First-principles data

rev-vdW-DF2 run on Hf(NH3)(N(CH3)2)4(ads) on Hf/N-terminated HfN(100) finished: shortest bond from adsorbate Hf to surface N = 2.33 Å, shortest bond from adsorbate Hf to surface Hf = 3.18 Å, shortest bond from adsorbate N to surface Hf = 2.31 Å, longest Hf-N bond length within the adsorbate = 2.44 Å, longest C-N bond length within the adsorbate = 1.48 Å